DFT results

magnesium-doped tetragonal ZrO2 (space group P42/nmc) with Mg on 3.12% of its cation sites and compensating vacancies on 1.56% of its O sites, stress-free, one quasi-random Zr31MgO63 cell | r2SCAN+rVV10 (remark: not checked against measurements) | bulk modulus (Voigt–Reuss–Hill average): 184 GPa | GH: 68 GPa
otherwise H-covered 4H-SiC(000-1) with bilayer steps, reaction SiH2Cl* + H* → SiH2* + HCl(g) (elimination from an adsorbed fragment; the group's Cl leaves with the other site's H, and its Si atom bonds to that site) at two neighbouring atoms of a step's edge (Si-SiH2Cl and Si-H), 2.62 nm² cell | ωB97M-V//r2SCAN+rVV10 with a CCSD(T) cluster correction (remark: not checked against measurements) | energy barrier: 2.96 eV | barrier for the back reaction of the adsorbed products: 0.72 eV
Si(100)-(2×1), with one H on each dimer atom, etch step (*Si)2(*SiH)CF + HF(g) → (*Si)(*SiH)CHF + *SiF (HF breaking the C-Si back bond; C in place of the reacting Si atom), 1.18 nm² cell | transition-state theory on rev-vdW-DF2//r2SCAN+rVV10 (remark: r2SCAN+rVV10 missed its lab check on barriers) | log10 reaction rate (s⁻¹ per free site, from gas, 1 Torr, 25 °C): -17.5 | log10 reaction rate (s⁻¹ per free site, from gas, 1 Torr, 250 °C): -8.7 | log10 reaction rate (s⁻¹ per free site, from gas, 1 Torr, 600 °C): -3.9 | log10(k/s⁻¹) for barrier crossing from the adsorbed state at 25 °C: -13.4 | log10(k/s⁻¹) for barrier crossing from the adsorbed state at 250 °C: -2.3 | log10(k/s⁻¹) for barrier crossing from the adsorbed state at 600 °C: 3.6
monoclinic HfO2 in P21/c, B on Hf's site, net spin 2 μB at charge +1 and 1 μB at charge 0 | HISS (remark: it has rearranged away from the named sites; the same atoms are lower as another defect; such values missed their lab check) | reorganisation energy λ for q = +1, starting at the q = 0 equilibrium geometry: 1.37 eV | mean number of phonons emitted (Huang–Rhys factor) on relaxing in charge state +1 from the charge 0 geometry: 44 | ħω_eff, charge state q = +1, along the +1/0 configuration coordinate: 27 meV | reorganisation energy λ for q = 0, starting at the q = +1 equilibrium geometry: 1.49 eV | mean number of phonons emitted (Huang–Rhys factor) on relaxing in charge state 0 from the charge +1 geometry: 45 | ħω_eff, charge state q = 0, along the +1/0 configuration coordinate: 29 meV
adsorbate-free Ir(111), Mo atom (bonded to 6 F, and to Ir of the surface) of intact adsorbed MoF6, coverage 0.98 per nm² | r2SCAN ΔSCF on r2SCAN+rVV10 geometries (remark: its lab check passed, but had no case like this; partly dissociated, with a bond stretched by over 18%; its calibration, in a metal, may not carry over; less sure for a transition metal in a compound) | binding energy Eb of the molybdenum 3d5/2 level with respect to the Fermi energy after calibration to one experimental line: 230.88 eV
polar dissociation of an isolated CF3SH molecule to CF3⁺ and SH⁻ by electron impact, parent molecule: trifluoromethanethiol | r2SCAN-D4//ωB97X-D3(BJ) (remark: not checked against measurements) | 0 K thermochemical threshold energy: 10.00 eV
cubic Mo in Im-3m, No. 229, Sc solute substituting for Mo at the edge dislocation with Burgers vector 1/2⟨111⟩, Burgers vector 1/2⟨111⟩, line along ⟨112⟩, glide plane (110), one defect per 7.7 Å of line | RPBE on PBEsol geometries (remark: the same calculation in r2SCAN missed its lab check in other metals) | binding energy to the dislocation (positive = attractive): 0.84 eV
atomic Co overlayer on CoSi(100) with both Co and Si exposed, 1.17 nm² cell | rev-vdW-DF2 (remark: not checked against measurements; at best metastable in rev-vdW-DF2; lies above a mixture of thinner and denser layers in rev-vdW-DF2; may be far too high, as forms that rebuild the surface were set aside) | average formation energy per adsorbate at a coverage of 15.4 nm⁻², relative to bulk Co: 0.49 eV